* IrNiCu2Al4 in Cmm2: HSE06 hybrid DFT density of electronic states g(E) within roughly 0.4 eV on either side of the Fermi level 0.228 states/eV per atom
* L10 VIr in P4/mmm, Ga substituting for Ir, 6.25% Ga: r2SCAN meta-GGA density of electronic states g(E) within roughly 0.4 eV on either side of the Fermi level 0.898 states/eV per atom
* CaCu2O3 in Pmmn, Sc substituting for Cu, Sc doping level: 12.5%: DFT (PBEsol) (remark: doubtful: it relaxed to a cell whose proportions differ from the given one's by over 8%) density of electronic states g(E) within roughly 0.4 eV on either side of the Fermi level 0.315 states/eV per atom
* rutile VO2 in P42/mnm, Si substituting for O, Si doping level: 12.5%: r2SCAN meta-GGA (remark: doubtful: the cells may differ in a second way, such as a distortion that only some of them made, so their differences needn't come from the stated change) density of electronic states g(E) within roughly 0.4 eV on either side of the Fermi level 0.328 states/eV per atom, spin polarization ratio near the Fermi energy 99.63 %, total spin moment m_s of the cell 8 Bohr magnetons, largest on-site spin moment 2.036 Bohr magnetons
* TiIr3 in P63/mmc, vanadium substituting for Ti, 1 out of 6: AM05 density of electronic states g(E) within roughly 0.4 eV on either side of the Fermi level 0.837 states/eV per atom
* L12 PdCu3 in Pm-3m, In substituting for Cu, 1 out of 24: HSE06 hybrid DFT density of electronic states g(E) within roughly 0.4 eV on either side of the Fermi level 0.193 states/eV per atom
* ScCoIn5 in P4/mmm, neutral In vacancy (11-fold site), 28-atom simulation cell: r2SCAN meta-GGA density of electronic states g(E) within roughly 0.4 eV on either side of the Fermi level 0.454 states/eV per atom
* GeSi5C2 in P3m1: HSE06 hybrid DFT density of electronic states g(E) within roughly 0.4 eV on either side of the Fermi level 0.132 states/eV per atom
* UWN4 in P4/mmm: HSEsol density of electronic states g(E) within roughly 0.4 eV on either side of the Fermi level 0.160 states/eV per atom
* TaNb3V2C3 in P3m1, neutral Nb vacancy (site 2 of 3), 36-atom cell: HSE06 hybrid DFT density of electronic states g(E) within roughly 0.4 eV on either side of the Fermi level 0.337 states/eV per atom
* Hf2ZrTiN4 in P4mm: DFT (PBEsol) density of electronic states g(E) within roughly 0.4 eV on either side of the Fermi level 0.355 states/eV per atom
* CoPt6In in Pmmm: DFT (PBEsol) density of electronic states g(E) within roughly 0.4 eV on either side of the Fermi level 0.997 states/eV per atom, largest on-site spin moment 2.141 Bohr magnetons
* CuAl2Se4 in I-42m, As substituting for Se, 1 out of 20: r2SCAN meta-GGA density of electronic states g(E) within roughly 0.4 eV on either side of the Fermi level 0.457 states/eV per atom
* Ti6AsPO in Cm: DFT (PBEsol) density of electronic states g(E) within roughly 0.4 eV on either side of the Fermi level 0.683 states/eV per atom, G_Hill 89.65 GPa, modulus of elasticity (Hill average) 228.2 GPa, highest Γ-point phonon frequency of the simulation cell 494.3 cm⁻¹, mixing enthalpy with respect to C2/m Ti6As2O and C2/m Ti6P2O 1.233 meV per atom, Poisson's ratio (Voigt–Reuss–Hill average) 0.273
* Ta2RuCo5 in Cmmm, Pd substituting for Ru, 1 in 4: MS-B86bl density of electronic states g(E) within roughly 0.4 eV on either side of the Fermi level 0.796 states/eV per atom
* Sc3PtZn3Si2 in P31m, neutral Xe at an interstitial site, 27-atom simulation cell: r2SCAN+SOC density of electronic states g(E) within roughly 0.4 eV on either side of the Fermi level 0.336 states/eV per atom
* In5Sn2 in C2/m, neutral Sn vacancy, 28-atom cell: optB88-vdW density of electronic states g(E) within roughly 0.4 eV on either side of the Fermi level 0.473 states/eV per atom
* RuN2 in Pnnm, Br substituting for N, 1 in 16: BEEF-vdW density of electronic states g(E) within roughly 0.4 eV on either side of the Fermi level 0.460 states/eV per atom
* LaIrGe in P63/mmc, neutral H at an interstitial site, 24-atom simulation cell: HSE06 hybrid DFT density of electronic states g(E) within roughly 0.4 eV on either side of the Fermi level 0.612 states/eV per atom
* Ba2Pd3Ga4Sn in C222: DFT (PBEsol) density of electronic states g(E) within roughly 0.4 eV on either side of the Fermi level 0.541 states/eV per atom
* MnNi2Zn in P4/mmm: r2SCAN meta-GGA density of electronic states g(E) within roughly 0.4 eV on either side of the Fermi level 0.317 states/eV per atom, spin polarization ratio near the Fermi energy -5.93 %, largest on-site spin moment 3.775 Bohr magnetons
* CaCu3S3 in R-3, Sc substituting for Ca, 1 out of 8: r2SCAN meta-GGA density of electronic states g(E) within roughly 0.4 eV on either side of the Fermi level 0.613 states/eV per atom
* FeCoRh2As4 in Cc: DFT-LDA density of electronic states g(E) within roughly 0.4 eV on either side of the Fermi level 0.515 states/eV per atom
* Mn5Si3-type Ti5Si3, Ir substituting for Si, 1 out of 12: DFT (PBEsol) density of electronic states g(E) within roughly 0.4 eV on either side of the Fermi level 0.788 states/eV per atom
* IrAg2Zn5 in C2/m, neutral N at an interstitial site, 32-atom simulation cell: r2SCAN meta-GGA density of electronic states g(E) within roughly 0.4 eV on either side of the Fermi level 0.263 states/eV per atom
* SrMgIrGe2 in I-4m2, neutral Ir vacancy, 25-atom cell: optB88-vdW density of electronic states g(E) within roughly 0.4 eV on either side of the Fermi level 0.523 states/eV per atom
* PtAg3 in Pm-3m, Fe substituting for Pt, 1 out of 8: vdW-DF2 density of electronic states g(E) within roughly 0.4 eV on either side of the Fermi level 0.412 states/eV per atom, spin polarization ratio near the Fermi energy -33.62 %, total spin moment m_s of the cell 2.869 Bohr magnetons, largest on-site spin moment 2.927 Bohr magnetons
* Pt2Cu3 in P42/m: HSE12s density of electronic states g(E) within roughly 0.4 eV on either side of the Fermi level 0.317 states/eV per atom
* La2Pt4GeSi3 in P-4m2, neutral Pt vacancy (site 2 of 3), 30-atom cell: r2SCAN+SOC density of electronic states g(E) within roughly 0.4 eV on either side of the Fermi level 0.433 states/eV per atom
* TaMoSe4 in Pmma: r2SCAN+D3(BJ) density of electronic states g(E) within roughly 0.4 eV on either side of the Fermi level 0.504 states/eV per atom
* La3RhIn3Sn2 in P31m, neutral Sn vacancy, 27-atom cell: HSE06 hybrid DFT density of electronic states g(E) within roughly 0.4 eV on either side of the Fermi level 0.374 states/eV per atom
* TiTa2Ru5Al2 in P4/mmm, Fe substituting for Ru (next to 8 Al), Fe doping level: 4%: v2-sregTM density of electronic states g(E) within roughly 0.4 eV on either side of the Fermi level 0.401 states/eV per atom